DFT results

Calculations on Ti2ZrS3Se3 (space group P3m1) (+4.5% uniaxial strain along [1-100], other dimensions held) with DFT (LDA) (remark: doubtful) yield a near-Fermi-level density of states (DOS, window half-width ≈ 0.2 eV) of 0.211 states/eV per atom.